DFT results

## cubic Al₂₇AsP₂₆ (F4̄3m, No. 216)
B3LYP results
magnetic moment: 0.00 μB/atom

## Hf3P (P42/n), (211) surface
r²SCAN results
surface energy: 2.04 J/m2

## monoclinic lanthanum orthophosphate(010) surface
r²SCAN results
surface energy: 0.63 J/m2

## tetragonal Sn₂Ba₃ (P4/mbm, No. 127)
r2SCAN+rVV10 results
shear modulus: 13 GPa
Young's modulus: 32 GPa